Computed values

PET-MAD-S 1.6 (machine-learned potential) run on SrAg2S2 (P-3m1, no. 164) finished: shear modulus (Hill average) = 21.71 GPa, Young's modulus (Hill average) = 57.73 GPa, elastic constant C11 = 91.53 GPa, elastic constant C12 = 41.26 GPa, elastic constant C13 = 39.64 GPa, elastic constant C33 = 83.63 GPa
PET-OMAD-S+D3(BJ) (machine-learned potential) run on Li2ZrI6 (R-3) finished: shear modulus (Hill average) = 13.30 GPa, Young's modulus (Hill average) = 32.65 GPa, elastic constant C11 = 41.41 GPa, elastic constant C12 = 9.79 GPa, elastic constant C13 = 9.94 GPa, elastic constant C33 = 37.90 GPa
PET-MAD-S 1.6 (machine-learned potential) run on CuGeTe (Pmn21) finished: shear modulus (Hill average) = 21.03 GPa, Young's modulus (Hill average) = 57.35 GPa, Poisson's ratio (Hill average) = 0.363, longitudinal speed of sound in a polycrystal = 3.772 km/s, transverse speed of sound in a polycrystal = 1.747 km/s, elastic Debye temperature = 211.7 K
SevenNet-l3i5 (machine-learned potential) run on W4Nb3Mo (Cm) finished: shear modulus (Hill average) = 60.01 GPa, Young's modulus (Hill average) = 166.4 GPa, highest zone-centre vibration of the computed cell = 223.5 cm⁻¹, energy of mixing from WMo and WNb in the P21/m structure = -8.079 meV/atom, Poisson's ratio (Hill average) = 0.386, longitudinal speed of sound in a polycrystal = 4.859 km/s
PET-MAD-S 1.6 (machine-learned potential) run on chalcopyrite ZnSiSb2 finished: shear modulus (Hill average) = 30.67 GPa, Young's modulus (Hill average) = 77.70 GPa, elastic constant C11 = 82.55 GPa, elastic constant C12 = 41.74 GPa, elastic constant C13 = 41.98 GPa, elastic constant C33 = 82.96 GPa
PET-OMat-S (machine-learned potential) run on Mo2NiRh (Pmm2, no. 25) finished: shear modulus (Hill average) = 96.79 GPa, Young's modulus (Hill average) = 256.3 GPa, Poisson's ratio (Hill average) = 0.324, longitudinal speed of sound in a polycrystal = 5.950 km/s, transverse speed of sound in a polycrystal = 3.036 km/s, elastic Debye temperature = 420.4 K
PET-OMAD-S (machine-learned potential) run on HfCu2Zn (Fm-3m, no. 225) finished: shear modulus (Hill average) = 36.08 GPa, Young's modulus (Hill average) = 99.27 GPa, elastic constant C11 = 157.7 GPa, elastic constant C12 = 121.0 GPa, elastic constant C44 = 56.58 GPa, Poisson's ratio (Hill average) = 0.376
PET-MAD-S 1.6 (machine-learned potential) run on V2MoN3 (R32) finished: shear modulus (Hill average) = 223.9 GPa, Young's modulus (Hill average) = 535.2 GPa, elastic constant C11 = 559.7 GPa, elastic constant C12 = 168.8 GPa, elastic constant C13 = 111.0 GPa, elastic constant C33 = 738.2 GPa